Compound & Symmetry & Method & Remark & Result \\
\hline
CaMg2NSb & P4/mmm & MS2 & doubtful: the gap is so narrow that the bands may be inverted & hole eff. mass (directional harmonic avg.) 0.087 mₑ \\
In$_3$GaAl$_3$P$_7$ & R3m & PBEsol & - & hole eff. mass (directional harmonic avg.) 0.289 mₑ; arithmetic mean of the Voigt and Reuss shear moduli 39.42 GPa; isotropic Young's modulus in the Voigt–Reuss–Hill (VRH) scheme 101.0 GPa; elastic modulus C$_{11}$ 135.6 GPa; elastic modulus C$_{12}$ 49.69 GPa \\
CsKAuSb & Ama2 & LDA & doubtful & hole eff. mass (directional harmonic avg.) 1.095 mₑ \\
MgCdZn$_2$Te$_2$Se$_2$ & C2 & r²SCAN+D3(BJ) & - & hole eff. mass (directional harmonic avg.) 0.337 mₑ \\
CsNaCdSe2 & I-4m2 & PBEsol & - & hole eff. mass (directional harmonic avg.) 0.459 mₑ; arithmetic mean of the Voigt and Reuss shear moduli 12.04 GPa; isotropic Young's modulus in the Voigt–Reuss–Hill (VRH) scheme 30.45 GPa; elastic modulus C$_{11}$ 47.70 GPa; elastic modulus C$_{12}$ 12.31 GPa \\
In$_7$AlP$_8$ & R3m & r2SCAN & - & hole eff. mass (directional harmonic avg.) 0.215 mₑ \\
Rb$_4$PdPtSe$_4$ & C2/m & HLE16 & doubtful & hole eff. mass (directional harmonic avg.) 1.842 mₑ \\
LuAuSSe & R$\bar{3}$m & PBEsol & doubtful & hole eff. mass (directional harmonic avg.) 0.824 mₑ \\
LiLaSe2 & P-3m1 & LDA & - & hole eff. mass (directional harmonic avg.) 0.585 mₑ \\
Sb$_2$S$_2$Se & R$\bar{3}$m & rVV10 & doubtful: the gap is so narrow that the bands may be inverted & hole eff. mass (directional harmonic avg.) 0.343 mₑ \\
CdHgZn$_2$Te$_4$ & P$\bar{4}$2m & SG4 & - & hole eff. mass (directional harmonic avg.) 0.106 mₑ \\
LaSbO$_4$ & C2/c & r2SCAN & doubtful & hole eff. mass (directional harmonic avg.) 3.067 mₑ \\
KPtO$_6$I & P312 & PBEsol & doubtful: two programs disagree under PBEsol & hole eff. mass (directional harmonic avg.) 5.604 mₑ \\
Zn$_2$Ga$_2$O$_5$ & R3m & LDA & - & hole eff. mass (directional harmonic avg.) 1.158 mₑ \\
Cs$_2$InBiIBr$_5$ & P1 & MS-B86bl & - & hole eff. mass (directional harmonic avg.) 0.109 mₑ \\
MgSc$_2$ZrO$_6$ & R3 & vdW-DF-C09 & doubtful & hole eff. mass (directional harmonic avg.) 2.768 mₑ \\
TaGaF$_6$ & Fm$\bar{3}$m & PBEsol & - & hole eff. mass (directional harmonic avg.) 0.905 mₑ; arithmetic mean of the Voigt and Reuss shear moduli 3.69 GPa; isotropic Young's modulus in the Voigt–Reuss–Hill (VRH) scheme 10.38 GPa; elastic modulus C$_{11}$ 38.29 GPa; elastic modulus C$_{12}$ 8.90 GPa \\
Au3TaSe4 & P-43m & r2SCAN & - & hole eff. mass (directional harmonic avg.) 0.432 mₑ; arithmetic mean of the Voigt and Reuss shear moduli 16.41 GPa; isotropic Young's modulus in the Voigt–Reuss–Hill (VRH) scheme 42.22 GPa; elastic modulus C$_{11}$ 62.94 GPa; elastic modulus C$_{12}$ 17.89 GPa \\
Al$_3$BN$_2$P$_2$ & Pm & r2SCAN & doubtful: the gap is so narrow that the bands may be inverted & hole eff. mass (directional harmonic avg.) 0.387 mₑ \\
Sr$_2$ScNbO$_6$ & Fm$\bar{3}$m & vdW-DF2 & - & hole eff. mass (directional harmonic avg.) 1.388 mₑ; arithmetic mean of the Voigt and Reuss shear moduli 87.99 GPa; isotropic Young's modulus in the Voigt–Reuss–Hill (VRH) scheme 219.3 GPa; elastic modulus C$_{11}$ 278.1 GPa; elastic modulus C$_{12}$ 76.86 GPa \\
Rb$_4$NaH$_5$ & R$\bar{3}$m & r2SCAN & - & hole eff. mass (directional harmonic avg.) 1.601 mₑ \\
MgCd$_2$HgS$_2$Se$_2$ & Pm & BLYP & doubtful & hole eff. mass (directional harmonic avg.) 0.218 mₑ \\
Ge5SSe2Te2 & I4mm & PBEsol & doubtful: the gap is so narrow that the bands may be inverted & hole eff. mass (directional harmonic avg.) 0.078 mₑ \\
Ag$_2$Al$_2$Se$_3$S & C2 & r2SCAN & doubtful & hole eff. mass (directional harmonic avg.) 0.590 mₑ \\